First-principles data

Formula, Space group, System, Theory, "d_min(Ir–As), q = +1 [Å]", "Distance of the Ir atom from the lattice site, charge +1 [Å]", "d_min(Ir–As), q = 0 [Å]", "Distance of the Ir atom from the lattice site, charge 0 [Å]", "d_min(Ir–As), q = -1 [Å]", "Distance of the Ir atom from the lattice site, charge -1 [Å]"
ordered AlSb0.75As0.25, #215, "Ir(Al) center, ordered alloy", HSE, 2.42, 0.17, 2.42, 0.29, 2.43, 0.25